Compound  Space group  System  Theory  Remark  Result
silicon carbide (SiC)  P63mc, no. 186  Si-site Sn impurity at the basal 30° Shockley partial dislocation with C core, 4H polytype, Burgers vector 1/3⟨1-100⟩, line along ⟨11-20⟩, glide plane (0001), core structure: glide set, with its core atoms paired along the line, one defect per 12.3 Å of line  dielectric-dependent r²SCAN hybrid on r²SCAN geometries  the same calculation in r2SCAN missed its lab check in Si  defect–dislocation binding energy for q = 0, positive for attraction 0.79 eV
reaction InF2Br(g) → InFBr(g) + F(g)  -  -  PBE0-D3(BJ)//ωB97X-D3(BJ)  not checked against measurements  bond dissociation energy at 0 K 4.24 eV
atomic Cl adsorbed on GaN(0001), with OH on three in four of the top Ga atoms and H2O on the rest  -  coverage 0.95 per nm²  r²SCAN+rVV10  not checked against measurements; the slab has an unscreened polarization field; the surface is metastable, as it has a lower form  adsorption energy, negative when adsorption is favourable -0.89 eV; binding energy relative to ½ Cl2 (negative = more stable than ½ Cl2) 0.42 eV
otherwise H-passivated Si(001)-(2×1) surface  -  band of the symmetric Ge-H stretch of GeH3 bonded to Ge (one mode per cell) at the reacting site before the step GeH3* → GeH* + H2(g) (at the two atoms of one dimer (Ge-GeH3 and Ge-H)), 2.4 nm² cell  r²SCAN+rVV10  not checked against measurements; this method's intensities are noisy on Si and Ge, and weak ones by twofold or more  integrated IR absorption intensity per cell, polarised along the surface normal 40 km/mol
bare Ru(0001)  -  N atom (in C8H24N4Ta; bonded to 2 C and Ta, and to Ru of the surface; N-C 1.46 Å, N-Ta 2.32 Å, N-surface Ru 2.15 Å) of reacted Ta(NMe2)5 (split into C8H24N4Ta (on Ru) and C2H6N (on Ru)), coverage 0.99 per nm²  RPBE ΔSCF on r²SCAN+rVV10 geometries  its lab check passed, but had no case like this; other products may be lower  N 1s binding energy (referenced to the Fermi level, calibrated to one measured line) 398.52 eV
Au2 Y1  I4/mmm, no. 139  averaged over orientations, single crystal with fully diffuse surfaces  RPBE + a Boltzmann size-effect model  not checked against measurements; its bulk resistivity comes from a calculation that missed its lab check  resistivity of a 5 nm wide square wire at 295 K 44.3 μΩ·cm; resistivity of a 10 nm wide square wire at 295 K 28.0 μΩ·cm; resistivity of a 20 nm wide square wire at 295 K 19.7 μΩ·cm; resistivity of a 50 nm wide square wire at 295 K 14.8 μΩ·cm
transition state in the aqueous oxidation of the Si-H bond of Si(SiH3)3-H (a cluster model of silicon) by H2O2 with H3O⁺  -  3 further explicit waters, etchant at 1 mol/L, its parts already together, one-step oxidation; at this point: Si-O forms, H-O forms, Si-H breaks, O-O breaks and 2 H transfers  B3LYP-D4/C-PCM  -  silicon–hydrogen separation along the bond to the leaving group 1.578 Å; imaginary-mode frequency ν_i (magnitude) 792 cm^-1; Si-O distance (forming bond) 2.905 Å; ∠(forming bond, bond to LG) 14 deg
non-crystalline SiO2 with 4.1 surface OH groups per square nanometer  -  reaction O-[C3H9Si]* + MoO2Cl2 → O-MoO2Cl* + [C3H9Si]Cl at a full inhibitor layer of hexamethyldisilazane (bound by SiMe3(NHSiMe3) + H* → SiC3H9* + SiC3H11N; 2.8 per nm²), less one molecule per cell,, 1.45 nm² cell, gas at 10 Pa  transition-state theory on rev-vdW-DF2//r²SCAN+rVV10  not checked against measurements; one patch of a glass that a learned potential made; the slab has a lower form; with estimated vibrations  log10 of the net rate per site in s⁻¹ at 250 °C, ignoring competing reactions -11.4; log10 of the net rate per site in s⁻¹ at 400 °C, ignoring competing reactions -9.0; log10 of the net rate per site in s⁻¹ at 550 °C, ignoring competing reactions -7.3
gas-phase dissociation SiMe(NH2)3 → Si(NH2)3 + CH3  -  -  ωB97M-V//ωB97X-D3(BJ)  not checked against measurements  bond dissociation energy at 0 K 4.09 eV
clean tungsten (110) surface  -  reaction Hf(OiPr)4 → Hf(OiPr)3* + OiPr* (Hf(OiPr)4 = tetraisopropoxohafnium) at a full inhibitor layer of bis(dimethylamino)dimethylsilane (bound by SiMe2(NMe2)2 → SiC4H12N* + C2H6N*; 1.3 per nm²), 1.48 nm² cell  r²SCAN+rVV10  not checked against measurements; from a constrained structure, not a true saddle; the inhibitors move aside, over an unknown barrier  energy of the transition state with respect to the separated reactants 1.24 eV; activation energy from the adsorbed state 2.21 eV; shift of the transition-state energy by the inhibitor, inhibited less uninhibited surface, each at its best site 4.72 eV
CuAu-I ordered In0.5Ga0.5As  P-4m2, no. 115  point defect Hf_i, an ordered alloy, in the lowest form on its migration path  r2SCAN  a rival form or path lies close; not checked against measurements  lowest principal value of the elastic dipole tensor for q = +2, E_F = E_VBM (positive = expansive) 9.0 eV; intermediate principal value of the elastic dipole tensor (positive = expansive) for charge state +2, Fermi level at the VBM 15.4 eV; P_1 in the +2 charge state for E_F = E_v (elastic dipole principal values ordered P_1 ≥ P_2 ≥ P_3, positive for dilatation of the crystal) 17.5 eV
a free-standing (101) film of 6 cation layers cut from tetragonal (P42/nmc) HfO2  -  indexed on a 3.6 × 3.6 × 5.2 Å cell, bare, doped with 2 In for Hf and 1 O vacancy per 45 Å² cell, dopants in the outermost cation layer  one-shot HSE06 on r²SCAN+rVV10 orbitals and geometries  the same calculation in r2SCAN+rVV10 missed its lab check; includes the doped film's leaving its phase; the doped film is only metastable with the dopants in the middle  segregation energy from the film's middle (negative if favorable) -1.577 eV per In
rutile-type TiO2–ZrO2 superlattice with (110) interfaces  -  2 and 1 cation planes in turn, stress-free, space group P-1  r²SCAN+rVV10  not checked against measurements; the rutile cell can't hold a distortion that may lower it  O contribution to the valence band maximum 0.99; normalised weight w_Ti at the conduction band edge 0.92; normalised weight w_O at the conduction band edge 0.05
gallium arsenide (GaAs)  -  point defect B_Ga, neutral, 1e20 defects/cm³  PBEsol (partly with r²SCAN force constants) + T-matrix and Boltzmann transport  the same calculation in r2SCAN missed its lab check  mean phonon-defect scattering rate τ⁻¹ at 0.5 THz from the force-constant perturbation V_K alone 0.013 ns⁻¹; mean phonon-defect scattering rate τ⁻¹ at 1 THz from the force-constant perturbation V_K alone 0.26 ns⁻¹; mean phonon-defect scattering rate τ⁻¹ at 1.5 THz from the force-constant perturbation V_K alone 3.0 ns⁻¹; mean phonon-defect scattering rate τ⁻¹ at 2 THz from the force-constant perturbation V_K alone 20 ns⁻¹; mean phonon-defect scattering rate τ⁻¹ at 3 THz from the force-constant perturbation V_K alone 53 ns⁻¹; mean phonon-defect scattering rate τ⁻¹ at 4 THz from the force-constant perturbation V_K alone 2.9 ns⁻¹
wurtzite-structure AlN containing 16.7 at.% magnesium and 16.7 at.% zirconium relative to total cations  -  (0001) film at -2% biaxial strain, one quasi-random Al32Mg8Zr8N48 cell, single domain  PBEsol  not checked against measurements  C11 302 GPa; C12 149 GPa; C13 121 GPa; C33 259 GPa; C44 77 GPa
Si2N2O in the amorphous state  -  reaction Si-N + HF → Si-F + H-N of one molecule with one Si-N bond, at one 1.63 Å bond picked for a low transition state, with the attacked Si bonded to 3 N and 1 O, and the leaving N to 2 Si at an angle of 126° to the bond  r²SCAN on r²SCAN+rVV10 geometries  the same calculation in r2SCAN+rVV10 missed its lab check on reaction energies; a learned potential made the glass; the molecule splits at another bond first; the attacked bond doesn't fully break  ΔE_r with respect to the isolated gas molecule and the empty glass host (exothermic if < 0) -0.71 eV
titanium nitride (TiN)  Fm-3m, no. 225  (111) surface, 17.1 Å slab, with a stepped cut in a cell of 5.98 × 5.98 Å at 60°, on one of the slab's two faces, for the Ti atom 1.92 Å below the outermost atom  r2SCAN  r2SCAN probably overstates the clean faces' magnetism  Bader charge 1.93 e; nearest Ti–N separation 2.093 Å
gaseous Si(GeH3)(OMe)3  -  name: (germyl)trimethoxysilane  ωB97X-D3(BJ)  -  q_Hirshfeld(Si) 0.43 e; Hirshfeld charge on the germyl ligand -0.03 e; minimum Hirshfeld fragment charge q(OMe) of one methoxo ligand -0.14 e; highest sum of Hirshfeld atomic charges within one methoxide ligand -0.13 e
a free-standing (111) film of 5 cation layers cut from polar orthorhombic (Pca21) HfO2  -  polar axis c, with 4 × (O replaced by NH) on each face per 45 Å² cell  r²SCAN+rVV10  not checked against measurements  bulk energy of the parent phase with respect to monoclinic P21/c bulk 44.8 meV per cation
electron-impact dissociative attachment of Ti(SiH3)Cl3 gas forming Ti(SiH3)Cl2 and Cl⁻  -  -  r²SCAN-D4//ωB97X-D3(BJ)  not checked against measurements  thermodynamic threshold energy at 0 K 0.97 eV
the gas-phase ligand exchange MoF6 + TiCl4 → MoClF5 + TiCl3F  -  -  ωB97X-D3(BJ)  -  length of the reacting Mo–F bond in the first reactant 1.82 Å; Mayer bond order (MBO) of the reactive Mo–F bond in the first reactant 0.97; q(Mo) (Hirshfeld, reactant 1) 1.15 e; length of the reacting Ti–Cl bond in the second reactant 2.16 Å; BO_Mayer(Ti–Cl) of the reacting bond in reactant 2 1.20; Hirshfeld charge on Ti in the second reactant 0.42 e
V_O in a-In-Ga-O (In:Ga = 3:1)  -  180-atom sample no. 5  HSE06  a learned potential made the glass; not checked against measurements; corrected for the glass's own relaxation  activation energy for long-range migration out of the deepest trap site, charge +2 1.62 eV
beta-silicon nitride  -  diffusion of interstitial Fe, path: the lowest for long-range travel along one line, charge 0  PBEsol  the supercell may bias an open shell's anisotropy; not checked against measurements  minimum eigenvalue of ΔP_ij = P_ij(saddle) − ⟨P_ij(ground state)⟩, averaged over orientations, P being the elastic dipole tensor (positive for expansion) -1.3 eV; intermediate principal value of the saddle-point elastic dipole tensor relative to the orientation-averaged ground state (positive = expansive) 1.7 eV; largest eigenvalue of ΔP_ij = P_ij(saddle) − ⟨P_ij(ground state)⟩ averaged over orientations (positive for lattice expansion) 8.1 eV
gas-phase dissociative electron attachment e⁻ + MoMe(CO)2 → Mo(CO)2⁻ + CH3  -  -  CCSD(T)//ωB97X-D3(BJ)  not checked against measurements; some of this molecule's thresholds have a large triples correction  thermodynamic threshold energy at 0 K 1.11 eV